formula, symmetry, method, remark, energy of formation [eV per atom]
Cu₂PN₂Br, P-6m2, DFT-LDA, -, 0.47
Mo₄SSe₇, P3m1, PET-OMat-S (machine-learned potential), doubtful: it includes the strain energy of another functional's geometry, -0.68